Crystal; Space group; System; Functional; Remark; Result
Nb; Im-3m; free-standing 2.35 nm thick (110) film, 10 atomic layers; RPBE on rescaled r2SCAN geometries; not checked against measurements; "excess energy with respect to bulk at 0 K 0.189 eV/atom; surface excess energy based on nominal area at 0 K 1.92 J m⁻²"
MoSi2-type Ti2Zn; I4/mmm; r2SCAN structure; LAK + Boltzmann transport with a constant mean free path; the same calculation in r2SCAN missed its lab check; "1/(e·abs(mean R_H)) at 295 K 9.25 ×10²² cm⁻³; Hall mobility per nanometre of carrier mean free path (T = 295 K) 0.585 cm²/(V s)"
cluster of 6 Ir atoms on Mo(110); -; lowest-energy isomer identified, without surface reaction; RPBE; the same calculation in r2SCAN+rVV10 missed its lab check; "energy per atom to break the cluster up completely into isolated adatoms on the surface 0.17 eV; energy to remove one atom from the cluster as an isolated adatom 0.22 eV; per-atom energy with the bulk metal as zero -0.33 eV; mean adsorption energy per atom relative to free atoms (positive = exothermic) 6.86 eV; fragmentation energy into adsorbed clusters of 4 and 2 atoms 0.58 eV; fragmentation energy into adsorbed clusters of 3 and 3 atoms 0.62 eV"
clean W(100); -; one impact of a neutral 15 eV He atom, incidence along the surface normal, impact parameter 1.18 Å with respect to first-layer W and 1.37 Å with respect to W at 1.5 Å depth, surface temperature 0 K, depth counted downward from the top host atom; r2SCAN molecular dynamics; one trajectory, not a mean; "kinetic energy (KE) of the bombarding particle after 0.5 fs 14.95 eV; kinetic energy (KE) of the bombarding particle after 2.9 fs 14.87 eV; kinetic energy (KE) of the bombarding particle after 5.3 fs 14.65 eV; kinetic energy (KE) of the bombarding particle after 7.8 fs 13.98 eV; kinetic energy (KE) of the bombarding particle after 10.4 fs 10.76 eV; kinetic energy (KE) of the bombarding particle after 13.4 fs 10.15 eV"
anatase TiO2 with 2 Y for Ti and 1 O vacancy in 8 formula units; -; lowest arrangement found, stress-free, space group P1; r2SCAN+rVV10; "not checked against measurements; the anatase cell is probably only metastable; the anatase cell is partly reconstructed"; "mean Ti–X distance (X = bonded atom) 1.900 Å; d_min of Ti bonds 1.734 Å; effective coordination number (ECN) of titanium 4.9; largest titanium shift from the ideal position 0.71 Å; mean Y–X distance (X = bonded atom) 2.266 Å; d_min of Y bonds 2.141 Å"
wurtzite ZnO; P63mc; As on O's site, charge -1, no free-carrier scattering, averaged over directions; HSE06 (partly with r2SCAN force constants) + T-matrix and Boltzmann transport; "the same calculation in r2SCAN missed its lab check on dopants that give free carriers; the defect's scattering is probably a little low"; "defect concentration giving Δκ_L/κ_L,0 = −10% at 300 K 7.6e+18 cm⁻³; defect concentration giving Δκ_L/κ_L,0 = −50% at 300 K 1.5e+20 cm⁻³"
an isolated pair of neutral Ne and S atoms; -; lowest electronic state found, relative to the separate atoms; scalar-relativistic LDA; not checked against measurements; "interaction energy at a separation of 0.8 Å 85.36 eV; interaction energy at a separation of 0.9 Å 50.70 eV; interaction energy at a separation of 1 Å 30.86 eV; interaction energy at a separation of 1.1 Å 19.20 eV; interaction energy at a separation of 1.2 Å 12.20 eV; interaction energy at a separation of 1.3 Å 7.917 eV"
a-HfO2 (6.7 OH/nm²); -; "reaction O-H* + Hf(NEtMe)4 → O-Hf(NEtMe)3* + HNEtMe (Hf(NEtMe)4 = tetrakis(ethylmethylamido)hafnium) at a full inhibitor layer of butylphosphonic acid (bound by BuPO3H2 + OH* → PC4H10O3* + H2O; 3.3 per nm²), in-plane cell area 1.19 nm²"; optB88-vdW//r2SCAN+rVV10; "not checked against measurements; a structure isn't fully relaxed; from a constrained structure, not a true saddle; one patch of a glass that a learned potential made; other bonds change too"; "E_TS − E(separated reactants) 3.38 eV; E_a from the adsorbed state 4.49 eV; change in transition-state energy on inhibition, inhibited minus uninhibited, most favourable site on each surface 5.56 eV"
C2H4/NiAl(110), clean surface; -; intact molecule, surface coverage 1.08 nm^-2; vdW-DF2; the same calculation in r2SCAN+rVV10 missed its lab check; adsorption energy, defined as E(adsorbate/surface) − E(surface) − E(free adsorbate) -0.18 eV
amorphous In-Ga mixed oxide with a molar In-to-Ga ratio of 3:1; -; "In atom (neighbours O at 2.03, 2.03, 2.10 and 2.13 Å; nearest metal Ga at 3.12 Å; 5.31 Å from the defect) at an O vacancy (charge +1; the missing O was bonded to 2 In and 1 Ga; nearest metals Ga at 2.0 Å, In at 2.3 Å, In at 2.4 Å, Ga at 2.9 Å and In at 3.5 Å)"; LAK on r2SCAN geometries; "not checked against measurements; a learned potential made the glass; it may ionize in a larger cell; the isotropic part lacks core polarization; this form is never the stable one in HSE06"; "A_iso(¹¹⁵In) 174 MHz; ¹¹⁵In hyperfine coupling tensor principal component (smallest in magnitude) 172 MHz; principal ¹¹⁵In hyperfine coupling constant of intermediate magnitude 172 MHz; ¹¹⁵In hyperfine coupling tensor principal component (largest in magnitude) 178 MHz"
methylated a-SiO2 representing SiOCH, with surface densities of 2.8 nm⁻² for Si-CH3 and 1.4 nm⁻² for OH; -; dichlorodimethylsilane adsorbed, in-plane cell area 1.45 nm²; transition-state theory on r2SCAN+rVV10; "not checked against measurements; one patch of a glass that a learned potential made; the slab may have a lower form"; "Arrhenius E_a for molecular desorption at 250 °C 0.48 eV; log10(A_des / s⁻¹) for molecular desorption at 250 °C 16.4; log10 of the molecular desorption rate constant in s⁻¹ at 150 °C 10.6; log10 of the molecular desorption rate constant in s⁻¹ at 250 °C 11.7; log10 of the molecular desorption rate constant in s⁻¹ at 350 °C 12.5; log10 of the molecular desorption rate constant in s⁻¹ at 450 °C 13.0"
theta-Al2O3; -; Si_Al, minimum-energy configuration at every charge state; r2SCAN meta-GGA; not checked against measurements; "relaxation volume of the defect with charge +1, electron chemical potential at the VBM -1.8 Å3; relaxation volume ΔV_rel of the +1 charge state, Fermi energy at the conduction band edge 5.4 Å3; slope of defect formation energy vs. (001) biaxial tensile strain, charge state +1, Fermi level at VBM 20 meV/%; formation energy change per unit tensile strain under [100] uniaxial stress, q = +1, E_F at the valence band maximum -6 meV/%"
phenol adsorbed on bare TiN(100); -; coverage 0.86 per nm², intact; r2SCAN+rVV10; -; "shortest O-Ti bond length between adsorbate and surface 2.42 Å; shortest O-H···N hydrogen bond length, from adsorbate H to acceptor N 2.07 Å; maximum adsorption-induced O–H bond length change 0.021 Å"
a-Si3N4 with 4.3 NH2/nm² and 4.3 NH/nm²; -; "reaction [C4H11N]* + MoO2Cl2 → [C4H11N]·MoO2Cl2 at a full inhibitor layer of butylamine (bound by BuNH2 → C4H11N*; 1.7 per nm²), less one molecule per cell,, in-plane cell area 1.16 nm²"; rev-vdW-DF2//r2SCAN+rVV10; "not checked against measurements; its edge-sharing tetrahedra may be unusually reactive; one patch of a glass that a learned potential made; the reference layer relaxed to a lower form; the slab has a lower form"; "E_TS − E(separated reactants) 0.38 eV; E_a from the adsorbed state 1.87 eV; reaction energy from the separated reactants to the adsorbed products -0.20 eV; reaction energy including product desorption, relative to the separated reactants 0.68 eV"
Ru(dmbd)(CO)3 adsorbed on Ru(0001) precovered with 7.5 O per nm²; -; 1.59 nm² cell, dmbd: 2,3-dimethylbutadiene; RPBE//rev-vdW-DF2; "the same calculation in rev-vdW-DF2 missed its lab check on clean surfaces; an adsorbed state may be short-lived"; energy of adsorption (negative = exothermic) 0.70 eV
a rearranged form of amorphous Ta2O5 with OH, after adsorbing 4.7 HF per nm²; -; 1.27 nm² cell; r2SCAN+rVV10; "a rebuilt layer, which a real surface needn't reach; one patch of a glass that a learned potential made"; "HOMO level of the slab's upper half relative to vacuum -7.86 eV; CBM of the slab's upper half vs. vacuum -4.03 eV"